Simulation summary

SmPtH$_{5}$ (Pmc2$_{1}$, no. 26) | DFT-r2SCAN | theoretical density 8.70 g/cc